Calculated properties

A (10-10) slab of Zr2NiZn3 (about 9 Å thick (on the ordered crystal's own axes)) was studied in HSE12, where its calculated energy gap equals 0.00 eV.
Within rev-vdW-DF2, a two-dimensional (2D) nanosheet of HfTiSe4 (space group #12) (1 layer) is found to have a density of states within about 0.2 eV of the Fermi energy of 0.216 states/eV per atom.